Calculated properties

compound & symmetry & method & mean Ni-site bond distance (CN = 6) [angstrom] \\
\hline
Ba₄NiAu & No. 12 & r²SCAN & 3.111 \\
KNiSbBr2Cl4 & C2 & HSE06 & 2.485 \\
LiNiI₄ & No. 10 & r2SCAN+rVV10 & 2.712 \\
Ni₂In₅ & No. 12 & GGA-PBEsol & 2.621 \\